Calculated properties

Compound	Functional	Remark	Total dielectric constant (electronic + ionic)
amorphous Nb44Ge39Ti17 oxide	r²SCAN	a learned potential made the glass	13.5